Computed values

We ran r2SCAN meta-GGA on an O atom (bonded to 2 Ga and 2 Zn; 3.42 Å from the defect) at an O vacancy holding two H (charge +2; as one H on metal and a hydroxyl; the missing O was bonded to 2 Ga and 1 Zn; nearest metals Ga at 2.0 Å, Zn at 2.1 Å, Ga at 2.5 Å, Ga at 3.1 Å and In at 3.4 Å) in amorphous InGaZnO$_4$ (remark: not checked against measurements; a learned potential made the glass; without the cell's charged background, about 0.2 eV higher per unit of positive charge; with the core hole its sign may differ) and found that its O 1s XPS binding energy shift (initial-state approximation) referenced to the mean of all O sites in the defect-free film is 0.99 eV and its initial-state oxygen 1s core-electron binding energy minus that of the same atom without the defect is 0.29 eV.
We ran transition-state theory on HSE06-D3(BJ)//r2SCAN+rVV10 on the reaction O-H* + Ru(PhEt)(Et-chd) → O-Ru(PhEt)(Et-chd·H)* (Ru(PhEt)(Et-chd) = (1-ethyl-1,4-cyclohexadiene)(ethylbenzene)ruthenium) at a full inhibitor layer of butylphosphonic acid (bound by BuPO3H2 + OH* → PC4H10O3* + H2O; 3.4 per nm²) on amorphous SiO2 with 4.1 OH per nm² (1.45 nm² cell, gas at 10 Pa) (remark: not checked against measurements; a structure isn't fully relaxed; from a constrained structure, not a true saddle; one patch of a glass that a learned potential made; the final products' energy is unknown; the slab has a lower form; with estimated vibrations) and found that its log10 of the site-normalised net rate (s⁻¹) at 150 °C, parallel reactions not considered is -73.1, its log10 of the site-normalised net rate (s⁻¹) at 250 °C, parallel reactions not considered is -59.6 and its log10 of the site-normalised net rate (s⁻¹) at 350 °C, parallel reactions not considered is -50.3.